Computed values

r2SCAN with spin–orbit coupling gives La2GeI2 (P-3m1) (remark: The undoped crystal's own electrons and holes change the coefficient by 10 μV/K or more up to 10¹⁹ per cm³ at 600 K and up to 10²⁰ at 900 K, and the second set's often at heavier doping and lower temperature too. Those values, of which some even have their sign reversed, hang on the gap, and on giving electrons and holes the same relaxation time. r2SCAN usually makes a gap too narrow. HSE06 gives these bands a gap of 0.55 eV) an equilibrium electron-hole pair density of the undoped crystal at room temperature of 4.1e+15 cm⁻³, an equilibrium electron-hole pair density of the undoped crystal at 600 K of 1.9e+18 cm⁻³ and an equilibrium electron-hole pair density of the undoped crystal at 900 K of 1.9e+19 cm⁻³.